First-principles data

Compound & Space group & Functional & Electronic density of states near the Fermi level (within about 0.4 eV) [states/eV per atom] \\
\hline
hexagonal rhenium diboride & P63/mmc, hexagonal & LAK & 0.199 \\